## wurtzite GaN, molybdenum substituting for gallium, charge +2, spin 1/2, about Cs symmetry, nucleus: Mo with 4 N at 1.90 to 1.93 Å, part of the defect and with the most spin
hybrid DFT (HSE06) results
remark: transition-metal guests' couplings missed their lab check; the orbital term is left out, and may be large
smallest-magnitude principal component of the molybdenum-95 hyperfine interaction: 37.6 MHz
⁹⁵Mo hyperfine A-tensor eigenvalue with the middle absolute value: 37.7 MHz
largest-magnitude principal component of the molybdenum-95 hyperfine interaction: 128 MHz
core-polarisation component of the molybdenum-95 isotropic hyperfine interaction: 16.8 MHz